orthorhombic MnO₆Sn₂ (Pbcn) by an independent-particle absorption spectrum (r2SCAN, shifted to HSE06's gap) => Vd 16.1, E(α = 1 μm⁻¹) 3.24 eV, long-wavelength birefringence in the independent-particle approximation 0.070, spread in the absorption edge across light polarizations 0.08 eV, n(0) (IPA) 2.22, ε∞ (IPA) 4.91
dolomite-type B₂BaO₆Ti by r2SCAN with independent particles and HSE06's gap => Vd 29.1, spread in the absorption edge across light polarizations 0.05 eV, ε∞ (IPA) 3.53, theoretical maximum solar cell efficiency for a film 500 nm thick 0.0 %, α(589 nm) 0.00 per μm
cubic MgMo₂O₄ (Fd3̄m) by r2SCAN+U with independent particles and r2SCAN+U's gap => Vd 21.8, ε∞ (IPA) 4.57, α(589 nm) 0.00 per μm, theoretical maximum solar cell efficiency for a film 100 nm thick 0.4 %
orthorhombic Cs₂P₂S₆ (Immm) by r2SCAN with independent particles and HSE06's gap => Vd 14.7, spread in the absorption edge across light polarizations 0.29 eV, ε∞ (IPA) 4.15, theoretical maximum solar cell efficiency for a film 500 nm thick 4.1 %, α(589 nm) 0.00 per μm